Within PBE0-D3(BJ) on r2SCAN+rVV10 geometries, the reaction W-O + HBr → W-Br + H-O of one molecule with one W-O bond in WO3 in the amorphous state (at one 1.7 Å bond picked for a low transition state, with the attacked W bonded to 5 O, and the leaving O to 1 W) (remark: a learned potential made the glass; its cells are open ones, with large voids) is found to have a calculated gap of the cell at Γ (before the molecule comes) of 4.42 eV and a calculated gap of the cell at Γ (with the molecule beside it, before it reacts) of 4.40 eV. the reaction Ir(CH2CHCHCH2)(Cp)* → Ir(CH2CHCHCH2)* + (Cp)* on Ir(111) precovered with 1.9 (Cp) per nm² (lateral cell area: 1.61 nm²) was studied in RPBE//rev-vdW-DF2 (remark: the layer has a lower arrangement that the search missed; DFT didn't follow the whole path; it binds differently on the clean surface; the clean surface's value is doubtful), where its energy of the transition state less that on the clean surface, both relative to the gas equals 0.65 eV.